Simulation summary

* MgLu3O (Pm-3m, #221): PET-OMAD-S (machine-learned potential) volume per atom 20.0 Å3/atom
* Mg3CdZn2O6 (P3m1, #156): WC calculated minimum direct band gap 0.615 eV